Simulation summary

NbS₂H, tellurium on the sulfur site in a sheet, 1 in 18 by HSE06 (remark: doubtful) => ionization energy 7.1 eV
trigonal Sc₃As₂S(101̄0) (#164), 16.3 Å film by r2SCAN+D3(BJ) => surface energy γ 2.2 J m⁻²
monoclinic GdSiO (#12), neutral gadolinium interstitial, 24-atom cell by r²SCAN (remark: doubtful) => total spin moment per cell 7.504 μ_B, maximum spin magnetic moment on a single atom 7.002 μ_B
monoclinic Sr₂FeTaO₆(0 1 0) (#14), 11.2 Å film by r²SCAN (remark: not the ground state) => E_vac − E_CBM 4.2 eV
TiPd2 (I4/mmm), Cd substituting for Ti, 11.1% Cd by r2SCAN+SOC => average DOS within approximately ±0.4 eV of the Fermi level 0.591 states/eV per atom
orthorhombic Sr₂MgRh₄Ge₃ (#21), bismuth on the germanium site (4-fold site), 1 in 9 by r²SCAN => unit-cell parameter a 6.056 angstrom, cell parameter along the b axis 6.048 angstrom, unit-cell parameter c 10.56 angstrom, average distance from the dopant site to its 4 nearest neighbors 2.781 angstrom, change in cell volume per atom 2.145 %
Ta5As2P3 (P-6m2), neutral P-on-As antisite, 30-atom cell by BEEF-vdW => average DOS within approximately ±0.4 eV of the Fermi level 0.187 states/eV per atom
orthorhombic Sc₂Ru₃Al(0 1 0) (#65), 6.6 Å film by PBEsol (remark: doubtful) => average DOS within approximately ±0.2 eV of the Fermi level 1.211 states/eV per atom
FeCo3Ni2 (P3m1) by SevenNet-0 (machine-learned potential) => C44 42.39 GPa, Hill-averaged Poisson ratio 0.280, longitudinal sound speed in the polycrystalline material 4.711 km/s, isotropic aggregate V_S 2.603 km/s, elastic Debye temperature θ_D 395.9 K
tetragonal Ir₈Co(1 0 0) (#139), 4.0 Å film by HSE06 => average DOS within approximately ±0.2 eV of the Fermi level 0.535 states/eV per atom, near-E_F spin polarization 3.49 %, maximum spin magnetic moment on a single atom 2.346 μ_B
Y2ZrIr3 (P63/mmc), (10-10) surface, 9.8 Å film by HSE06 => average DOS within approximately ±0.2 eV of the Fermi level 0.535 states/eV per atom
monoclinic CoAg₃Cu₂ (#12) by PET-OMat-S (machine-learned potential) => V/N 15 Å3/atom